Calculated properties

[transition-state theory on RPBE//r2SCAN+rVV10] Si(100)(2×1)-Cl, one Cl atop each dimer atom, etch step (*Ge)(*Si)(*SiCl)SiCl → the surface without it + SiCl2(g) (SiCl2 leaving, with its neighbour's Cl; Ge in place of one of the site's Si neighbours), 1.18 nm² cell (remark: r2SCAN+rVV10 missed its lab check on barriers; for the first to leave a perfect terrace; the products lie above the transition state): log10(k [s⁻¹]) of the activated step at 25 °C = -55.5, log10(k [s⁻¹]) of the activated step at 250 °C = -25.3, log10(k [s⁻¹]) of the activated step at 600 °C = -9.2
[transition-state theory on RPBE//r2SCAN+rVV10] unpassivated, adsorbate-free Si(001) surface, 2×1, reaction AsH2C(CH3)3(g) → AsHC(CH3)3* + H* (dissociative adsorption) at neighbouring atoms of two dimers in one row (bare Ge and bare Ge), 2.36 nm² cell (remark: r2SCAN+rVV10 missed its lab check on barriers; the path was followed in a higher electronic state): log₁₀ of the first-order rate constant for reaction from the adsorbed state, in s⁻¹, at 400 °C = 7.4, log₁₀ of the first-order rate constant for reaction from the adsorbed state, in s⁻¹, at 600 °C = 8.6, log₁₀ of the first-order rate constant for reaction from the adsorbed state, in s⁻¹, at 800 °C = 9.4, log₁₀ of the first-order rate constant for reaction from the adsorbed state, in s⁻¹, at 1000 °C = 10.0
[transition-state theory on ωB97M-V//r2SCAN+rVV10] non-crystalline SiO2 with 4.1 surface OH per nm², reaction O-H* + O-Co(C5H5)* → (O)2Co* + CpH (later ligand exchange; following O-H* + CoCp2 → O-Co(C5H5)* + CpH; the grafted Co is bonded to one O and one OH of the surface), 1.45 nm² cell (remark: r2SCAN+rVV10 missed its lab check on barriers; a spin crossing wasn't calculated; one patch of a glass that a learned potential made; the products lie above the transition state): common logarithm of the reaction rate constant over the barrier (s⁻¹) at T = 100 °C = 2.0, common logarithm of the reaction rate constant over the barrier (s⁻¹) at T = 200 °C = 4.3, common logarithm of the reaction rate constant over the barrier (s⁻¹) at T = 300 °C = 5.8, common logarithm of the reaction rate constant over the barrier (s⁻¹) at T = 400 °C = 6.9